DFT results

formula	space group	system	method	result
AlGa3Sn4Te4	Pm	-	rVV10	ΔH_f -0.17 eV per atom
As3Cd6P9Si5Sn	P1	close pair	DFT (PBEsol)	computed widest band gap in the vicinity of the Fermi level 1.164 eV; computed gap between the highest occupied and lowest unoccupied levels 1.164 eV